Computed values

rhombohedral AlZn3 (R-3m, rhombohedral) was studied in r2SCAN, where its N(E) within ~0.2 eV of EF equals 0.274 states/eV per atom and its average vF equals 14.14 10⁵ m/s.

Within PBEsol, orthorhombic MgIr3 (Imm2, orthorhombic) is found to have a N(E) within ~0.2 eV of EF of 0.469 states/eV per atom, an average vF of 5.517 10⁵ m/s, a VRH shear modulus G of 138.8 GPa, a Hill-averaged Young's modulus of 356.0 GPa, a Poisson's ratio (Voigt–Reuss–Hill average) of 0.283 and a longitudinal wave velocity of the polycrystalline aggregate of 5.116 km s⁻¹.

B2 RhAl (Pm-3m, cubic) (+1% equibiaxial strain in (111)) was studied in optPBE-vdW, where its N(E) within ~0.2 eV of EF equals 0.354 states/eV per atom, its average vF equals 4.862 10⁵ m/s, its strain energy Es equals 2.706 meV per atom and its average of the two in-plane principal stresses (tension taken as positive) equals 3.394 GPa.

Ga4N2PAs (R3m) (on the lattice of Al4N2PAs) was studied in HISS, where its N(E) within ~0.2 eV of EF equals 0.045 states/eV per atom.

rhombohedral NbRu3Si4 (R3, rhombohedral) was studied in LDA, where its N(E) within ~0.2 eV of EF equals 0.543 states/eV per atom.

rhombohedral In5N4P (R3m, rhombohedral) was studied in r2SCAN-L, where its N(E) within ~0.2 eV of EF equals 0.068 states/eV per atom.

cubic BaIn2 (Fd-3m, cubic) was studied in PBEsol, where its N(E) within ~0.2 eV of EF equals 0.630 states/eV per atom, its VRH shear modulus G equals 25.26 GPa, its Hill-averaged Young's modulus equals 62.21 GPa, its elastic constant C11 equals 72.61 GPa, its elastic constant C12 equals 21.56 GPa and its elastic constant C44 equals 25.09 GPa.

Within BEEF-vdW, τ-MnAl (P4/mmm) (+1% uniaxial strain along [100]) is found to have a N(E) within ~0.2 eV of EF of 0.548 states/eV per atom, an average vF of 4.553 10⁵ m/s, a spin polarisation in the vicinity of the Fermi level of -41.83 %, a max. atomic spin moment ms of 2.381 Bohr magnetons, a strain energy Es of 0.768 meV per atom and an applied uniaxial stress (σ > 0 for tension) of 1.930 GPa. As measured, unstrained MnAl (τ, P4/mmm) has an ordered moment of 1.94 μB (for Mn).

BaSrCuAg (F-43m) was studied in HISS, where its N(E) within ~0.2 eV of EF equals 0.726 states/eV per atom, its average vF equals 5.261 10⁵ m/s, its VRH shear modulus G equals 12.77 GPa, its Hill-averaged Young's modulus equals 32.45 GPa, its elastic constant C11 equals 42.42 GPa and its elastic constant C12 equals 14.18 GPa.

hexagonal Sr2NiAl2Ga (P-6m2, hexagonal) (at the lattice parameters of Sr2PdAl2Ga) was studied in HSE06, where its N(E) within ~0.2 eV of EF equals 0.729 states/eV per atom.

rhombohedral CuHfAs2 (R-3m, rhombohedral) was studied in HSE06, where its N(E) within ~0.2 eV of EF equals 0.462 states/eV per atom and its average vF equals 5.964 10⁵ m/s.

Within LDA, TiMo2N (P4/nmm) is found to have a N(E) within ~0.2 eV of EF of 0.580 states/eV per atom.

tetragonal Co2AuIn (P4/mmm, tetragonal) was studied in LDA, where its N(E) within ~0.2 eV of EF equals 1.123 states/eV per atom, its average vF equals 2.051 10⁵ m/s, its spin polarisation in the vicinity of the Fermi level equals -66.72 % and its max. atomic spin moment ms equals 0.894 Bohr magnetons.

Within HSE06, hexagonal Au3Cu2In (P-6m2, hexagonal) (remark: doubtful) is found to have a N(E) within ~0.2 eV of EF of 0.227 states/eV per atom.

tetragonal BaCa2LaCu (P4/mmm, tetragonal) was studied in optB88-vdW, where its N(E) within ~0.2 eV of EF equals 1.211 states/eV per atom.

rhombohedral Pd3InSnBi (R3, rhombohedral) (at the lattice parameters of Au3InSnBi) was studied in OFR2, where its N(E) within ~0.2 eV of EF equals 0.415 states/eV per atom.

Within r2SCAN+rVV10, Ta4Cr3 (P6/mmm) is found to have a N(E) within ~0.2 eV of EF of 0.693 states/eV per atom.

monoclinic Y4BiP2Se (P2/m, monoclinic) was studied in BEEF-vdW, where its N(E) within ~0.2 eV of EF equals 0.300 states/eV per atom.

Within HSE06, tetragonal PtPd5As (P4/mmm, tetragonal) is found to have a N(E) within ~0.2 eV of EF of 0.413 states/eV per atom.

Within HSE06, rhombohedral Zr3TaC2N2 (R-3m, rhombohedral) (+1.5% equibiaxial strain in (0001)) is found to have a N(E) within ~0.2 eV of EF of 0.265 states/eV per atom, a strain energy Es of 8.812 meV per atom and an average of the two in-plane principal stresses (tension taken as positive) of 7.827 GPa.

monoclinic In2Al2N3As (Pm, monoclinic) was studied in r2SCAN+SOC, where its N(E) within ~0.2 eV of EF equals 0.110 states/eV per atom.

Within SCAN, hexagonal SrPd2Al (P63/mmc, hexagonal) is found to have a N(E) within ~0.2 eV of EF of 0.387 states/eV per atom.

monoclinic PtTlF6 (C2/m, monoclinic) was studied in HSE06, where its N(E) within ~0.2 eV of EF equals 0.204 states/eV per atom.

Within r2SCAN+rVV10, orthorhombic YCuAg (Cmcm, orthorhombic) is found to have a N(E) within ~0.2 eV of EF of 0.571 states/eV per atom.